DFT results

2H-CuAlO2 (P63/mmc), Cr on Cu's site / r²SCAN with HSE06 band edges / PL band width W(300 K) for electron capture by the +1 state: 0.37 eV
tetragonal Ta2FePtSn2 (I-42d, no. 122), In_Sn center / r²SCAN with HSE06 band edges / N_unpaired (q = 0): 1 / N_unpaired (q = -1): 0.00
PrCuSb2 (P4/nmm), (100) surface, ending in PrCuSb2 over PrCuSb2 / r2SCAN / surface energy: 0.87 J m-2
trigonal Sc2CF2 (P-3m1, no. 164), V_F center / r²SCAN+rVV10 with HSE06 band edges / (+/0) donor level above the valence band: 1.83 eV / (+/0) donor level below the conduction band: 0.02 eV
triclinic Al17O21N3 (P1, no. 1), S_N center, 1a site at (0.48, 0.24, 0.51) / r²SCAN with HSE06 band edges (remark: further charges may be stable) / N_unpaired (q = +1): 0.00 / N_unpaired (q = 0): 1
monoclinic Mg4ZnO5 (C2/m, no. 12), (31-2) surface plane, Mg4ZnO5 termination above Mg4ZnO5 / r2SCAN / depth of empty surface states below the conduction band minimum: 0.68 eV / isotropic part of the surface stress tensor (positive for tension): 3.6 N/m
monoclinic Mg2Ag2In (C2/c, no. 15), (001) surface plane, Ag termination above Mg / r2SCAN / outward relaxation of surface Ag atoms relative to the slab center: -0.36 Å
RbCrI3 (C2/c), (001) surface, ending in Rb over 2 I, from the bulk band edges / HSE06 / conduction band minimum below the vacuum level: 3.08 eV
Ag2CO3 (P21/m), Li on Ag's site, in equilibrium with the phases into which the crystal would decompose / r²SCAN with HSE06 band edges / ΔHf (EF = E_VBM + Eg/2): 0.41 eV
orthorhombic Y3GaS6 (Cmc21, no. 36), (010) surface plane, 2 S termination above S, from the bulk band edges / HSE06 / conduction band minimum below the vacuum level: 4.46 eV
tetragonal Mg2SnGeP4 (I-4, no. 82), V_Ge center, at the allowed chemical potentials that minimize its formation energy / r²SCAN with HSE06 band edges / ΔHf (EF = E_VBM + Eg/2): 1.94 eV
Tb2MgGe2 (P4/mbm), (100) surface, ending in half a plane of Mg over Ge / r2SCAN / isotropic part of the surface stress tensor (positive for tension): 0.7 N/m
1T-TiSe2 (P-3m1), dilute Mn solute / r²SCAN+rVV10 (remark: it replaces Ti; with a chemical potential of -3.91 eV for the replaced atom) / solution energy referenced to the solute's elemental chemical potential: -1.85 eV
orthorhombic Mg4Te3S (Pmn21, no. 31), Te_S center / r²SCAN+rVV10 with HSE06 band edges / N_unpaired (q = +1): 1 / N_unpaired (q = 0): 0.00
CaZn2Sb2 (P-3m1), La on Ca's site, in the growth that favours it most / r²SCAN+rVV10 with HSE06 band edges (remark: further charges may be stable) / formation energy at the VBM for charge state +1: 0.26 eV / formation energy at the VBM for charge state 0: 0.75 eV
olivine-type Ca2GeS4, (010) surface plane, a half layer of Ca termination above S, from the bulk band edges / r²SCAN+rVV10 / conduction band minimum below the vacuum level: 2.54 eV
m-zirconium dioxide, Ca_Zr–H_i / PBE0 (remark: the host may rearrange around Ca_Zr–H_i(+1)) / (+/-) transition level above the valence band: 1.49 eV
cubic Cs2PoI6 (Fm-3m, no. 225), (111) surface plane, CsI3 termination above Po / r²SCAN+rVV10 / isotropic part of the surface stress tensor (positive for tension): 0.0 N/m
Ag4SiO4 (P42/n), (111) surface, ending in O over Ag / r2SCAN / surface energy: 0.59 J m-2
triclinic Cu4NiSi2S7 (P1, no. 1), (-111) surface plane, Cu termination above S and SiS, from the bulk band edges / HSE06 / VBM depth below vacuum: 6.02 eV
orthorhombic perovskite calcium zirconium sulfide, S_i center, at the allowed chemical potentials that minimize its formation energy / r²SCAN with HSE06 band edges / ΔHf (EF = E_VBM + Eg/2): 1.43 eV
Ge8Se7S (P-1) / r²SCAN+rVV10 / nearest-neighbour bond length d(Ge–S): 2.43 Å / nearest-neighbour bond length d(Ge–Se): 2.55 Å
BaxCa1−xMoO4 (x = 0.1) (I41/a, no. 88), randomly substituted solid solution / r2SCAN / ΔE_mix: 9.8 meV atom⁻¹ / regular-solution interaction parameter: 0.653 eV per shared site / volumetric mass density: 4.36 g/cm³ / departure of the cell volume from Vegard's law (positive if larger): 0.1 %
cubic Ga4As3P (P-43m, no. 215), P_Ga center / r²SCAN with HSE06 band edges / ZPL (h⁺ capture at q = 0): 0.96 eV / Franck–Condon shift for hole capture at charge 0: 1.24 eV / mean phonon energy ħω for hole capture at q = 0: 9 meV / lower limit on the Huang–Rhys factor for hole capture by a center of charge 0: 143.6 / classical energy barrier for hole capture by multiphonon emission at charge 0: 0.02 eV